When the lead cadmium oxide PbCd$_2$O$_4$ (#74) is calculated with hybrid DFT (HSE06), the lattice thermal conductivity along a at 300 K by the Boltzmann equation in HSE06 is 8.51 W/(m K), the lattice thermal conductivity along b at 300 K by the Boltzmann equation in HSE06 is 10.67 W/(m K), the lattice thermal conductivity along c at 300 K by the Boltzmann equation in HSE06 is 9.10 W/(m K), the free path beyond which half of the heat is carried at 300 K by the Boltzmann equation in HSE06 is 117.3 nm, the mean lattice thermal conductivity with one isotope of each element at 300 K by the Boltzmann equation in HSE06 is 9.51 W/(m K) and the share of the heat-carrying phonons' scattering that is by four-phonon collisions at 300 K by the Boltzmann equation in HSE06 is 7.0 %.
When Cu$_2$Al$_2$TeSe$_3$ (#5) is calculated with DFT (r2SCAN), the density is 4.93 g/cm³, the energy above competing phases is 16 meV/atom and the cohesive energy is 3.76 eV/atom.
We ran r2SCAN+rVV10 on ZnGaSbTe (#160) and found that its lattice thermal conductivity along a at 300 K by the Boltzmann equation in r2SCAN is 16.76 W/(m K), its lattice thermal conductivity along b at 300 K by the Boltzmann equation in r2SCAN is 16.76 W/(m K), its lattice thermal conductivity along c at 300 K by the Boltzmann equation in r2SCAN is 16.29 W/(m K), its free path beyond which half of the heat is carried at 300 K by the Boltzmann equation in r2SCAN is 114.5 nm, its mean lattice thermal conductivity with one isotope of each element at 300 K by the Boltzmann equation in r2SCAN is 17.18 W/(m K) and its share of the heat-carrying phonons' scattering that is by four-phonon collisions at 300 K by the Boltzmann equation in r2SCAN is 15.8 %.
When ordered Ba$_{1.5}$Ca$_{0.5}$Si (#72) is calculated with optB86b-vdW, the volume is 35.5 Å³/atom.